AlHF(ads) → AlH(ads) + F(ads) on Al-terminated D023-ZrAl3(110) by RPBE//rev-vdW-DF2 => activation barrier from the adsorbed reactant 0.40 eV